DFT (PBEsol) gives intermetallic MoCoPt2 in Cmcm a ΔH_mix relative to MoCo3 (P63/mmc) and MoPt3 (P63/mmc) of 2.128 meV atom⁻¹, a Poisson's ratio (Hill) of 0.335, a polycrystalline longitudinal sound velocity of 5.116 km/s, a transverse acoustic velocity vT in polycrystalline form of 2.551 km/s and an elastic Debye temperature θD of 355.3 K.